CaEu2Zn [P4/mmm, no. 123]
functional: r²SCAN
density: 4.93 g/cm³
energy above the convex hull of competing phases: -5 meV per atom
cohesive energy of the solid: 2.13 eV atom⁻¹
density of states at the Fermi level: 0.78 per eV per atom

CsCuBeTe2 [Pbcm, no. 57]
functional: r2SCAN+rVV10
density: 5.59 g/cm³
energy above the convex hull of competing phases: 14 meV per atom
cohesive energy of the solid: 3.38 eV atom⁻¹

AlTi2Se4 [Pm, no. 6]
functional: r2SCAN+rVV10
density: 4.84 g/cm³
energy above the convex hull of competing phases: 41 meV per atom
cohesive energy of the solid: 4.68 eV atom⁻¹
density of states at the Fermi level: 0.33 per eV per atom

Cr2(TeO3)3 [P6_3/m, no. 176]
functional: r²SCAN
density: 3.90 g/cm³
energy above the convex hull of competing phases: 1 meV per atom
cohesive energy of the solid: 4.36 eV atom⁻¹

Nd2Ni2Al [Immm, no. 71]
functional: r²SCAN
density: 7.18 g/cm³
energy above the convex hull of competing phases: 3 meV per atom
density of states at the Fermi level: 0.68 per eV per atom

ordered Zr0.5Ti0.5C [R-3m, no. 166]
functional: r²SCAN
density: 5.83 g/cm³
energy above the convex hull of competing phases: 64 meV per atom
cohesive energy of the solid: 7.33 eV atom⁻¹
density of states at the Fermi level: 0.13 per eV per atom

Cu2Nb3O10 [Pbcn, no. 60]
functional: r²SCAN
density: 5.71 g/cm³
cohesive energy of the solid: 5.89 eV atom⁻¹
density of states at the Fermi level: 0.261 per eV per atom

LiCuZnGeO4 [Pc, no. 7]
functional: r²SCAN
density: 5.01 g/cm³
energy above the convex hull of competing phases: 86 meV per atom
cohesive energy of the solid: 4.36 eV atom⁻¹

Hf2RePt [Fm-3m, no. 225]
functional: r²SCAN
density: 17.33 g/cm³
energy above the convex hull of competing phases: 95 meV per atom
cohesive energy of the solid: 7.22 eV atom⁻¹
density of states at the Fermi level: 0.83 per eV per atom

Ni23RuO24 [P-3m1, no. 164]
functional: r2SCAN+U
density: 6.89 g/cm³
energy above the convex hull of competing phases: 46 meV per atom

ZnGaIO6 [P321, no. 150]
functional: r2SCAN+rVV10
density: 6.29 g/cm³
energy above the convex hull of competing phases: 34 meV per atom
cohesive energy of the solid: 3.73 eV atom⁻¹

RbGa4O(OH)3F8 [Cm, no. 8]
functional: r²SCAN
density: 3.69 g/cm³
energy above the convex hull of competing phases: 51 meV per atom
cohesive energy of the solid: 4.20 eV atom⁻¹

α-RhBi4
functional: r2SCAN+rVV10
density: 11.06 g/cm³
energy above the convex hull of competing phases: 5 meV per atom
cohesive energy of the solid: 3.34 eV atom⁻¹
density of states at the Fermi level: 0.27 per eV per atom
observed: density 11.24 g/cm³ (α, pycnometric)

Ra4Bi3 [I-43d, no. 220]
functional: r2SCAN+rVV10
density: 7.86 g/cm³
energy above the convex hull of competing phases: 21 meV per atom
cohesive energy of the solid: 3.08 eV atom⁻¹
density of states at the Fermi level: 1.22 per eV per atom

Ti8MoC6Sb2 [Pc]
functional: r²SCAN
density: 5.75 g/cm³
energy above the convex hull of competing phases: 18 meV per atom
cohesive energy of the solid: 6.34 eV atom⁻¹
density of states at the Fermi level: 0.38 per eV per atom

PbGe12Si11O46(O2) [P1, no. 1]
functional: r²SCAN
density: 3.69 g/cm³
energy above the convex hull of competing phases: 110 meV per atom
cohesive energy of the solid: 5.48 eV atom⁻¹

ordered TiGe0.5Si0.5 [Pmn2_1, no. 31]
functional: r²SCAN
density: 5.32 g/cm³
energy above the convex hull of competing phases: 30 meV per atom
cohesive energy of the solid: 5.17 eV atom⁻¹
density of states at the Fermi level: 0.23 per eV per atom

TiMo3Te8 [P-3m1, no. 164]
functional: r2SCAN+D4
density: 7.16 g/cm³
energy above the convex hull of competing phases: 46 meV per atom
density of states at the Fermi level: 0.42 per eV per atom

beta-silicon nitride [P6_3/m, no. 176]
functional: r²SCAN
density: 3.20 g/cm³
energy above the convex hull of competing phases: -498 meV per atom
cohesive energy of the solid: 6.01 eV atom⁻¹
observed: density 3.1 g/cm³ (β, ceramic, hot-pressed); Si3N4 (α, P31c): cohesive energy 3993.2 kJ/mol

K3Cu2GeP3 [Cmcm, no. 63]
functional: r²SCAN
density: 3.27 g/cm³
energy above the convex hull of competing phases: -18 meV per atom
cohesive energy of the solid: 3.15 eV atom⁻¹

Ga7AlO12 [R-3]
functional: r2SCAN+rVV10
density: 6.22 g/cm³
energy above the convex hull of competing phases: 10 meV per atom
cohesive energy of the solid: 5.25 eV atom⁻¹

AuIn15Sn16O56 [R-3m, no. 166]
functional: r²SCAN
density: 7.29 g/cm³
energy above the convex hull of competing phases: 120 meV per atom
cohesive energy of the solid: 4.54 eV atom⁻¹

Sc2C [P-3m1], no spin
functional: r²SCAN
density: 3.13 g/cm³
density of states at the Fermi level: 0.814 per eV per atom

Th3Te [P4/nmm]
functional: r²SCAN
density: 10.65 g/cm³
energy above the convex hull of competing phases: 170 meV per atom
cohesive energy of the solid: 5.47 eV atom⁻¹
density of states at the Fermi level: 1.29 per eV per atom